ScMoO4 (Pbcn)
functional: r²SCANh
magnetic moment: 0.00 μB/atom

TiTaOs₂ (Fm-3m, No. 225)
functional: r²SCAN+rVV10
bulk modulus: 292 GPa

MnNb₄S₈ (P6₃/mmc, No. 194), (0001) facet
functional: r2SCAN
surface energy: 0.48 J/m2

Nb₃Cr₃C (Fd-3m, No. 227)
functional: r2SCAN
density: 7.81 g/cm³
energy above competing phases: 139 meV/atom
cohesive energy: 5.45 eV/atom
states at Fermi level: 0.19 per eV per atom